Computed values

Calculations on a Co-for-Ga substitution in CuAu-ordered GaAlAs$_2$ (ordered alloy) with DD-RSH-CAM (remark: this method missed its lab check) yield a highest stable charge of 0.00 e and a lowest stable charge of -1 e. With r2SCAN ΔSCF, we obtain for an O atom (neighbours Zn at 2.05 Å (which has 4 O), In at 2.10 Å (5 O), In at 2.22 Å (7 O), In at 2.24 Å (5 O); 3.9 Å from the defect) at an O vacancy holding one H (charge +1; as H on metal; the missing O was bonded to 4 In and 1 Zn; nearest metals Zn at 2.1 Å, In at 2.3 Å, In at 2.3 Å, In at 2.5 Å and In at 2.7 Å) in amorphous In-Zn-O with In:Zn = 2:1 (remark: not checked against measurements; a learned potential made the glass; without the cell's charged background, about 0.2 eV higher per unit of positive charge) a core-level O 1s binding-energy shift (relative to its element's mean in the defect-free film) of 0.46 eV.